Calculated properties

Within r2SCAN, Nb2InB (Cmcm) is found to have an atomic volume of 16.4 Å^3/atom.
Within r2SCAN+rVV10, La₃Be₂B₄ (101̄1) (P3̄m1) is found to have a workfunction of 2.66 eV.
Within the study of a defect (r2SCAN, against HSE06's band edges), substitutional In on the Cd site (InCd) in LiCu₂Cd₄Ga₃Se₁₀ (C2) is found to have a formation energy of the defect with the Fermi level at mid-gap, under growth conditions that favour it of -0.60 eV.
Within r2SCAN, CaMgS₂ (Pmma) is found to have a volumetric mass density of 2.63 g/cm3, a ΔE vs. competing phases of 32 meV atom⁻¹ and a cohesive energy per atom of 4.46 eV per atom.
Within rev-vdW-DF2, BaSn2As2 (R-3m) is found to have a volumetric mass density of 5.85 g/cm3, a ΔE vs. competing phases of -47 meV atom⁻¹ and an electronic DOS g(EF) of 0.02 per eV per atom.
Within r2SCAN, NaTa₇W₁₀Sb₂ (P4/mmm) is found to have a Wulff-shape surface energy Σγ_hkl A_hkl/ΣA_hkl of 0.79 J/m², an area fraction of the dominant facet family in the Wulff shape of 78 %, a flatness of the minimum-surface-energy crystal shape of 6.95, a Wulff shape elongation of 1, a Wadell sphericity of the Wulff polyhedron of 0.52 and an energy of formation of a 5 nm nanocrystal of 0.082 eV per atom.
Within r2SCAN+rVV10, LiGaO₂ (P3̄m1) is found to have a volumetric mass density of 4.50 g/cm3, a ΔE vs. competing phases of 189 meV atom⁻¹ and a cohesive energy per atom of 4.65 eV per atom. Experiment gives LiGaO2 (orthorhombic, Pna21) a density of 4.175 g/cm³.
ordered BSe₀.₄S₀.₆ (R3̄m) was studied in HSE06 with spin-orbit coupling, where its difference between the direct and fundamental band gaps (HSE06+SOC) equals 0.96 eV and its SOC-induced band gap narrowing (HSE06) equals 0.03 eV.
Within r2SCAN, SrPb₂V₂O₈ (101̄1) (R3̄m) (remark: perhaps lowered by a distortion) is found to have a surface energy of 0.45 J/m².
Within r2SCAN, NaSrInO₃ (C2/m) is found to have a heat of formation of -2.21 eV per atom.
Zr₃Os₂Cd₂ (I4/mmm) was studied in r2SCAN, where its bulk modulus B equals 124 GPa.
Within r2SCAN, Ta₆B₄C₅ (C2/m) is found to have an atomic volume of 10.2 Å^3/atom.